{"compound": "Y3Au4Ga2", "space_group": "C2/m", "method": "optB88-vdW", "density of states within about 0.2 eV of the Fermi energy [states/eV per atom]": 0.514}